Calculated properties

compound & symmetry & theory & bulk modulus [GPa] \\
\hline
tetragonal Ca$_4$MgSn$_3$ & I4/mcm & r²SCAN & 40 \\
triclinic SrCaCr(PO$_4$)$_2$ & P$\bar{1}$ & r²SCAN+U & 77 \\
hexagonal LaPdHg & P$\bar{6}$2m & r²SCAN & 82 \\
rhombohedral Ti$_8$C$_2$N$_3$ & R$\bar{3}$m & r²SCAN & 199 \\
tetragonal BeAl$_2$SiN$_4$ & I$\bar{4}$2m & r²SCAN+rVV10 & 221 \\
Ag2ICl2 & Immm & r²SCAN & 21 \\
rhombohedral Pt$_2$AgCd$_4$ & R$\bar{3}$m & r²SCAN & 106 \\
hexagonal MoI$_3$ & P6$_3$/mcm & r²SCAN+U+rVV10 & 13 \\